Computed values

orthorhombic ordered InP<sub>0.75</sub>Sb<sub>0.25</sub> (Pmm2, no. 25) | DFT-LDA (remark: without LO-TO splitting) | highest optical phonon frequency at Γ 327 cm⁻¹